Within r²SCAN+rVV10, the P$_\text{Sb}$ defect (site 2 of 3) in SbTe (P$\bar{3}$m1) (substitution level 1/24) is found to have an energy of substitution of 0.9 eV. Within PET-OMat-S (machine-learned potential), the Ag$_\text{Ru}$ defect (14-fold site) in Ru$_6$GeSi$_5$ (Pmmm) (substitution level 1/12) is found to have an energy of substitution of 3.2 eV. The Ni$_\text{Fe}$ defect in ZrFeZn$_4$ (F$\bar{4}$3m) (substitution level 1/4) was studied in HSE06 (remark: doubtful: it includes the strain energy of another functional's geometry), where its energy of substitution equals -1.3 eV. Within TM, Te substituting for Sb (site 1 of 2) in Ga4PAs2Sb (P3m1) (1 in 6) (remark: doubtful: it includes the strain energy of another functional's geometry) is found to have an energy of substitution of 0.3 eV. Within LDA, the Sc$_\text{Ta}$ defect in Ta$_3$Al$_2$C (P4$_1$32) (substitution level 1/12) (remark: doubtful: it includes the strain energy of another functional's geometry) is found to have an energy of substitution of 0.0 eV. Within r²SCAN+rVV10, Ga substituting for Ge (site 1 of 2) in Fe2AlGe (Pm-3m) (1 in 8) (remark: doubtful: the cells may be in different spin or electronic states, so their differences needn't come from the stated change) is found to have an energy of substitution of -0.4 eV. The P$_\text{S}$ defect in AgAuS (P2$_1$/m) (substitution level 1/12) was studied in rVV10, where its energy of substitution equals 1.0 eV. Within optB88-vdW, the Sb$_\text{Ge}$ defect (3-fold site) in Ca$_3$Ag$_2$Ge$_4$ (C2/m) (substitution level 1/12) (remark: doubtful: it includes the strain energy of another functional's geometry) is found to have an energy of substitution of -0.2 eV. Within LAK, the Se$_\text{Ga}$ defect in TlSe-type In$_{0.5}$Ga$_{0.5}$Te (substitution level 1/8) (remark: doubtful: it includes the strain energy of another functional's geometry) is found to have an energy of substitution of 2.8 eV. Within HSE06, the Pb$_\text{Sn}$ defect in A15 Mo$_3$Sn (substitution level 1/8) is found to have an energy of substitution of 1.5 eV. The Pd$_\text{Ga}$ defect in wurtzite GaAs (P6$_3$mc) (substitution level 1/18) was studied in r2SCAN, where its energy of substitution equals 1.9 eV. The Sn$_\text{As}$ defect in Cs$_3$As (P6$_3$cm) (substitution level 1/6) was studied in r²SCAN+rVV10, where its energy of substitution equals 1.7 eV. The Zn$_\text{Nb}$ defect (6-fold site) in Nb$_3$Si$_2$ (P4/mbm) (substitution level 1/18) was studied in PBEsol, where its energy of substitution equals 2.4 eV. Within MACE-MPA-0 (machine-learned potential), the Cu$_\text{Cd}$ defect (site 1 of 2) in ordered Mg$_{0.625}$Cd$_{0.375}$S (P$\bar{4}$) (substitution level 1/6) is found to have an energy of substitution of 1.2 eV. W substituting for V in B2 VRu (Pm-3m) (1 in 16) was studied in PBEsol, where its energy of substitution equals 1.0 eV. Within MACE-MPA-0 (machine-learned potential), the B$_\text{N}$ defect in Hf$_2$InN (R$\bar{3}$m) (substitution level 1/7) is found to have an energy of substitution of 2.0 eV. Within HSE06, the Sb$_\text{Ge}$ defect in Mg$_3$IrGa$_3$Ge$_2$ (P31m) (substitution level 1/6) (remark: doubtful: it includes the strain energy of another functional's geometry) is found to have an energy of substitution of -0.2 eV. Within rev-vdW-DF2, the K$_\text{Ba}$ defect (5-fold site) in Ba$_5$Al$_6$ (P$\bar{6}$m2) (substitution level 1/15) (remark: doubtful: it includes the strain energy of another functional's geometry) is found to have an energy of substitution of 1.0 eV. Within HSE06, Pb substituting for Ga in Ti3Ga2O (P4132) (1 in 8) is found to have an energy of substitution of 2.2 eV. The Zn$_\text{Sb}$ defect (site 1 of 2) in GeSb$_2$Te$_4$ (R3m) (substitution level 1/8) was studied in HSE06 (remark: doubtful: it includes the strain energy of another functional's geometry), where its energy of substitution equals -0.3 eV. The Sb$_\text{Hf}$ defect (next to 6 Se) in a sheet of Hf$_3$Zr$_2$S$_4$Se$_6$ (substitution level 1/6) was studied in r2SCAN, where its energy of substitution equals 4.5 eV. The Pd$_\text{Au}$ defect in AuCu$_3$ (Pmmm) (substitution level 1/8) was studied in r2SCAN, where its energy of substitution equals -0.4 eV. The Hf$_\text{Ru}$ defect in RuAl$_2$ (I4/mmm) (substitution level 1/9) was studied in TPSS (remark: doubtful: it includes the strain energy of another functional's geometry), where its energy of substitution equals 3.3 eV. Within PBEsol, the Al$_\text{Mn}$ defect in Mg$_2$MnO$_3$ (Immm) (substitution level 1/6) (remark: doubtful: it relaxed to a cell whose proportions differ from the given one's by over 8%) is found to have an energy of substitution of -1.4 eV.